## bare monoclinic HfO2(-111), reaction Sn(NMe2)4 → Sn(NMe2)3* + NMe2* (dissociative adsorption), 1.31 nm² cell
HSE06-D3(BJ)//r2SCAN+rVV10 results
remark: r2SCAN+rVV10 missed its lab check on barriers; a higher saddle may lie on the way; a lower path may exist; crowded by its periodic images; the saddle covers only a later part of the step
activation energy from the adsorbed state: 0.64 eV
saddle-point energy relative to the separated reactants: -2.88 eV
overall activation energy, largest rise from any state to a later one: 0.64 eV

## amorphous Ga2O3, H atom (neighbours Ga at 1.56 Å (which has 3 O), Ga at 2.17 Å (5 O); nearest O at 2.47 and 2.60 Å) at an O vacancy holding one H (charge 0; as H on metal; the missing O was bonded to 4 Ga; nearest metals Ga at 1.7 Å, Ga at 2.2 Å, Ga at 2.2 Å, Ga at 2.3 Å and Ga at 3.4 Å)
HSE06 on r2SCAN geometries results
remark: not checked against measurements; a learned potential made the glass; this form is never the stable one in HSE06
¹H Fermi contact hyperfine coupling: 34.6 MHz
¹H A-tensor principal value (smallest by absolute value): 27.5 MHz
principal value of A(¹H) with the second-largest magnitude: 28.4 MHz
principal value of A(¹H) with the largest magnitude: 48.0 MHz

## a-In–Ga–Zn–O with cation ratio In:Ga:Zn = 1:4:1, Ga atom (bonded to 5 O; 2.63 Å from the defect) at an O vacancy (charge +2; the missing O was bonded to 2 Ga and 1 Zn; nearest metals Ga at 1.9 Å, Zn at 2.1 Å, Ga at 2.6 Å, Ga at 3.4 Å and Ga at 3.4 Å)
HSE06 on r2SCAN geometries results
remark: such values missed their lab check; a learned potential made the glass; includes a lasting rearrangement of the glass
C_Q(⁷¹Ga): 16.5 MHz

## reaction Ru(cymene)(chd)(g) + 5 CH3CH(CH3)OH(g) → Ru(s) + 5 CH3C(CH3)O(g) + 8 C2H4(g), chd: 1,3-cyclohexadiene, cymene: p-cymene
CCSD(T) with measured sublimation enthalpies results
reaction enthalpy at 298 K: 6.08 eV

## AlCpCl2 adsorbed on Al-terminated NiAl(100)
r2SCAN+rVV10//rev-vdW-DF2 results
remark: the same calculation in rev-vdW-DF2 missed its lab check; an adsorbate's ring lies on the surface, and has nearly left its metal; some starts fell apart, so it may be short-lived
binding energy to the surface (negative if bound): -3.22 eV
formation energy w.r.t. Al(s) + CH4(g) + HCl(g) + H2(g): 1.00 eV

## amorphous In-Ga-Zn oxide (In:Ga:Zn = 2:1:3), H that isn't a hydroxyl's at an O vacancy holding one H (charge 0; with one electron trapped on metals)
LAK on r2SCAN geometries results
remark: not checked against measurements; a learned potential made the glass; such forms are almost never the stable ones; most sites may ionize in a larger cell; some sites aren't minima in HSE06; some sites have a separate and much higher structure than the next lower charge's
average isotropic ¹H hyperfine coupling constant over 10 sites: 48 MHz
¹H hyperfine Fermi contact term (minimum over 10 sites): 1.0 MHz
highest ¹H isotropic hyperfine coupling A_iso among 10 sites: 122 MHz
standard deviation (1σ) of the ¹H isotropic hyperfine coupling constant over 10 sites: 41 MHz

## Si(110), H-capped at every top Si atom, with I in place of 9.6 H per nm², removal of one surface atom as SiI4(g), 1.25 nm² cell
rev-vdW-DF2//r2SCAN+rVV10 results
remark: not checked against measurements; a rebuilt layer, which a real surface needn't reach; an upper bound
ΔE_removal at the most favorable site found, with any ligands drawn from the surface: 2.79 eV

## additional titanium atom in the amorphous La2O3 matrix, charge +4, mean over cells
r2SCAN+rVV10 on r2SCAN geometries results
remark: not checked against measurements; a learned potential made the glass; a saddle is unconfirmed; a lower path may be missing; the glass settles at the lowest site, which raises the barrier
barrier for 10 Å migration out of its deepest site: 8.38 eV

## InAl3P4 (P-43m), Sb on In's site, an ordered alloy
hybrid DFT (HSE06) results
d_min(Sb–P), q = -1: 2.57 angstrom
displacement of Sb from the lattice site in charge state -1: 0.87 angstrom

## substitutional F on the O site in amorphous Ga-Zn-O (Ga:Zn = 1:1), mean over sites
HISS results
remark: a learned potential made the glass; not checked against measurements
reaction energy ΔE for V_O (charge 0) + ½F2 → filled site (charge +1) with E_F at the conduction band minimum (negative if favourable): -3.89 eV
reaction energy ΔE for V_O (charge +2) + ½F2 → filled site (charge +1) with E_F at the conduction band minimum (negative if favourable): -5.81 eV

## freestanding Hf0.5Zr0.5O2 membrane with (001) faces and 6 cation layers, derived from the antipolar orthorhombic Pbca polymorph, indexed on a 10.0 × 5.2 × 5.1 Å cell, Hf and Zr in alternate planes, with 2 × (O replaced by 2 F) on each face per 53 Å² cell
r2SCAN+rVV10 results
remark: not checked against measurements; the k-mesh can miss a band edge
ionisation energy I (mean of top and bottom faces): 8.50 eV
average electron affinity (EA) of the top and bottom surfaces: 3.80 eV
computed band-gap energy (counting any surface states): 4.69 eV

## 3R-indium(II) selenide, C at an interstitial site, with the pure elements as reservoirs
rev-vdW-DF2 with HSE06 band edges results
remark: a lower state may be missing; not checked against measurements
favoured charge state with the Fermi energy at the middle of the band gap: -1 e

## indium gallium zinc oxide (P2/m, #10), Al replacing Zn adjacent to a vacant Zn site, with its cations ordered, net spin 1 μB at charge 0 and 0 μB at charge -1
DFT (r2SCAN) results
remark: one charge is never the lowest (negative U); such energies were too low in their lab check
vertical emission energy for radiative electron capture at charge state 0: 1.25 eV
vertical hole photoionization energy of the defect in charge state 0: 0.54 eV

## the gas-phase abstraction B(CH3)3 + OH → B(CH2)(CH3)2 + H2O
PBE0-D3(BJ)//ωB97X-D3(BJ) results
enthalpy change of the reaction at 298 K: -88.5 kJ/mol

## SiO2/Si(001) stack compressed biaxially by 1.5%, O atom (bonded to 2 Si at 1.65 to 1.68 Å with an angle of 137°; 2.9 Å from the defect's centre; 0.5 Å into the Si from the interface) at a Si vacancy (charge 0; 2.1 Å into the Si from the interface) in a stack
PBEsol ΔSCF on HSE06 geometries results
remark: atoms' shifts narrowly missed their lab check; one small model of the interface
O 1s core-level shift (CLS) referenced to the same atom in the defect-free cell: -0.22 eV
initial-state contribution to the O 1s core-level shift relative to the same atom without the defect: -0.02 eV
contribution of final-state screening to the oxygen 1s XPS shift compared with the same atom without the defect: -0.20 eV

## ordered Ga0.125Al0.875N (Cm, #8), Gd replacing Al, an ordered alloy, on the 2a site with 4 N neighbours at a mean 1.90 Å
r2SCAN with HSE06 band edges + a polaron self-interaction correction results
remark: the host's gap may be too narrow; 4f levels left out
transition level ε(+/0) measured from the VBM: 0.49 eV
transition level ε(+/0) measured down from the CBM: 4.74 eV

## cluster of 4 titanium atoms on the otherwise adsorbate-free (110) face of rutile TiO2, lowest form found, unreacted with the surface
DFT-PBEsol results
remark: the same calculation in r2SCAN+rVV10 missed its lab check; a larger cell may hold a lower, longer shape; rests on an intact structure that is metastable against reacting with the surface; its magnetic state differs between methods; depends on the slab's thickness
E/atom above the bulk metal: 0.03 eV
binding energy per atom relative to free atoms (positive = bound): 5.79 eV

## non-crystalline In-Ga oxide of metal composition In:Ga = 3:1, Ga atom (bonded to 6 O; 3.85 Å from the defect) at interstitial H (charge -1; as H on metal; nearest metals In at 1.8 Å, In at 2.1 Å, In at 2.3 Å, In at 2.8 Å and In at 3.5 Å)
HSE06 on r2SCAN geometries results
remark: such values missed their lab check; a learned potential made the glass; usually not the lowest form at this charge
C_Q(⁷¹Ga): 11.2 MHz

## unsupported MgO(100) film (NaCl structure, Fm-3m, 7 cation layers), 3×3 cell, bare, doped with 1 Be for Mg per 79 Å² cell, dopants in the outermost cation layer
r2SCAN+rVV10 results
remark: this method missed its lab check
E(Be at site) − E(Be at mid-film), negative if favorable: -0.229 eV per Be

## 4H-carborundum, P replacing C adjacent to vanadium replacing Si, 4H polytype, charge +1, Cs but nearly C3v symmetry
HSE06 at r2SCAN's lattice results
⟨d(P–Si)⟩ over 3 Si neighbors of the defect P: 2.166 angstrom

## gas-phase oxidative addition Ir(EtCp)(CO) + NH3 → IrH(EtCp)(NH2)(CO)
PW6B95-D3(BJ)//ωB97X-D3(BJ) results
remark: the same calculation in ωB97M-V missed its lab check on activation energies; strong spin-orbit coupling is left out
enthalpy of activation at 298 K (singlet pathway, from separated reactants): -39.9 kJ/mol

## amorphous AlOF, ligand transfer F* + Zn(C2H5)2 → C2H5* + ZnF(C2H5), which hands C2H5 to a top Al atom (originally bonded to 4 F and 2 O), 1.39 nm² cell
HSE06-D3(BJ)//r2SCAN+rVV10 results
remark: r2SCAN+rVV10 missed its lab check on barriers; a more strongly bound state lies off this path; one site of one small amorphous model; the ligand ends on another atom; the starting site has a lower form
overall barrier including desorption (largest rise from any state to a later one): 1.85 eV

## free-standing defect-free graphene with one Cr adatom, at 2% biaxial tensile strain, where it lands
r2SCAN+rVV10 results
remark: the spin state depends on the k-mesh
Hirshfeld-partitioned spin magnetization on Cr: 5.33 μ_B
N↑ − N↓: 5.99 μ_B

## Ti occupying an Al site at the coincidence-site-lattice Σ7 (321)[-111] symmetric tilt boundary in CsCl-type RuAl, substituting for Al 1.5 Å from the boundary plane, one solute atom per 1.00 nm²
DFT (r2SCAN) results
remark: not checked against measurements
ΔE_seg from a substitutional site in bulk RuAl (negative = attractive): 0.10 eV